Calculated properties

We ran evGW0@r2SCAN on rhombohedral Mg4SeTe3 [#160] and found that its computed band gap is 3.63 eV.
When cubic Nb6AlSn [#200] is calculated with OFR2, the computed band gap is 0.00 eV.
When FeSi-type osmium monosilicide is calculated with SOGGA11-X, the computed band gap is 2.85 eV. When OsSi (P213) is measured, the band gap is 0.34 eV (cubic FeSi type, 300 K).
We ran HISS on monoclinic HfZrS2Se2 [#12] and found that its computed band gap is 1.50 eV.
When tetragonal ZrWGeSi3 [#99] is calculated with HSE, the computed band gap is 0.00 eV.
When orthorhombic Li2NiO2 is calculated with LDA, the computed band gap is 0.46 eV.
We ran HSEsol on TiRh2Zn [P4/mmm] and found that its computed band gap is 0.00 eV.
We ran SOGGA on BaRhCoAs2 [F222] and found that its computed band gap is 0.00 eV.
We ran HSE on trigonal BaCa2P2 [#164] and found that its computed band gap is 2.18 eV.
When monoclinic Be2Si2BiSb3 [#5] is calculated with HISS+SOC, the computed band gap is 0.74 eV.
When tetragonal aluminium phosphide [#136] (biaxially strained by +1.5% in the (100) plane) is calculated with r²SCAN, the computed band gap is 1.96 eV. In experiments on unstrained AlP (phase not stated), the band gap is 2.45 eV (approximate).
We ran GFN1-xTB (tight binding) on 4H-silicon carbide [#186] (biaxially strained by +0.5% in the (10-10) plane) and found that its computed band gap is 2.37 eV. Measurements on unstrained SiC (4H, P63mc) find a band gap of 3.26 eV (300 K).